First-principles data

[r²SCAN] rhombohedral Lu2MgGeO6 [No. 146], with the lattice vectors of MgIn2GeO6: mean distance to the closest neighbouring atom = 1.964 Å, mean Lu-site bond distance (CN = 6) = 2.238 Å
[r²SCAN] orthorhombic W2HfC2 [No. 71], with the lattice vectors of TiW2C2: mean distance to the closest neighbouring atom = 2.092 Å, mean Hf-site bond distance (CN = 4) = 2.176 Å
[r²SCAN] β-tin [No. 141], +1% uniaxial deformation along [001], cell otherwise fixed: mean distance to the closest neighbouring atom = 3.043 Å, d_min(Sn–first shell) = 3.043 Å, maximum first-shell bond length around tin = 3.237 Å
[r²SCAN] tetragonal NiRh2InC [No. 123], with the lattice vectors of MgRh2NiC: mean distance to the closest neighbouring atom = 2.114 Å, mean In-site bond distance (CN = 12) = 2.795 Å
[r²SCAN] tetragonal yttrium nickel borocarbide (YNi2B2C) [No. 139], +2.4% (100) biaxial strain, out-of-plane dimension fixed: mean distance to the closest neighbouring atom = 1.876 Å, d_min(Y–first shell) = 2.518 Å, maximum first-shell bond length around yttrium = 2.518 Å
[r²SCAN] HfSiO4 [P63mc], on the lattice of TiSiO4: mean distance to the closest neighbouring atom = 1.613 Å, mean Hf-site bond distance (CN = 4) = 1.855 Å
[r²SCAN] SrSn3Se4 [Cmmm], on the lattice of CaSn3Se4: mean distance to the closest neighbouring atom = 2.996 Å, mean Sr-site bond distance (CN = 6) = 3.036 Å
[r²SCAN] Al6P3As2Sb [P3m1], on the lattice of Ga6P3As2Sb: mean distance to the closest neighbouring atom = 2.411 Å, mean Al-site bond distance (CN = 4) = 2.444 Å